DFT results

Compound	Symmetry	System	Method	DOS near E_F (about ±0.4 eV) [states/eV per atom]
InAl3N2As2	Pm, #6	-	DFT-LDA	0.139
Ti2CN	R-3m	neutral C vacancy, 28-atom cell	DFT (PBEsol)	0.316